First-principles data

## cyclo[CCHCHCHCH]/CoSi2(111) adsorption system (Si-terminated surface)
optB88-vdW//rev-vdW-DF2 results
remark: the same calculation in rev-vdW-DF2 missed its lab check
formation energy w.r.t. CH4(g) + H2(g): 5.64 eV

## SiF adsorbed on Ni-terminated δ-Ni2Si(100) (axes b < a < c)
r2SCAN+rVV10//rev-vdW-DF2 results
remark: the same calculation in rev-vdW-DF2 missed its lab check
ΔE_form with HF, SiH4 and H2 gases as the energy reference: -1.96 eV

## an N vacancy near the interface of Si4O5N2 on Si(001), 1.7 Å into the amorphous Si4O5N2 from interface 1, at a site bonded to 3 Si, Fermi level at the VBM of Si, against N2 molecules
HISS results
remark: one site in one model; not checked against measurements
formation energy of the defect with charge q = +1: 3.81 eV

## NH2* on Ir(111) at an EtCp precoverage of 1.2 nm⁻², slab cell with a surface area of 1.61 nm²
optB88-vdW//rev-vdW-DF2 results
remark: the same calculation in rev-vdW-DF2 missed its lab check on clean surfaces
formation energy w.r.t. NH3(g) + H2(g): -0.27 eV

## molecular N2 interstitial defect in low-density a-InGaZnO4 (5.24 g/cc), relative to N2 gas with EF at the conduction band minimum, for a void-adjacent site whose q = 0 configuration is molecular N2 with neither N metal-bound
hybrid DFT (HSE06) results
remark: a learned potential made the glass; not checked against measurements; without dispersion; one site in one model
formation energy at charge 0: 0.07 eV

## CHOH adsorbed on Mo(110) already carrying 5.3 Cl adatoms per square nanometre, slab cell with a surface area of 1.12 nm²
optB88-vdW//rev-vdW-DF2 results
remark: the same calculation in rev-vdW-DF2 missed its lab check on clean surfaces
ΔE_form with CH4, H2O and H2 gases as the energy reference: 1.42 eV

## cyclo[CH(SiH2)CHCHCHCH] adsorbed on Sc/Si-terminated ScSi(010) (axes c < a < b)
optB88-vdW//rev-vdW-DF2 results
remark: the same calculation in rev-vdW-DF2 missed its lab check; the program warned about an electronic state
ΔE_form with SiH4, CH4 and H2 gases as the energy reference: 3.96 eV

## near-interfacial C_i defect in the SiO2-on-4H-SiC(1-100) structure, 0.1 Å into the amorphous SiO2 from interface 1, bonded to 1 C + 1 O + 1 Si at charge +2, bonded to 1 C + 3 Si at charge -2, Fermi level at the VBM of 4H-SiC, against graphite
hybrid DFT (HSE06) results
remark: one site in one model; includes a wider rearrangement of the stack; not checked against measurements
formation energy of the defect with charge q = 0: 3.43 eV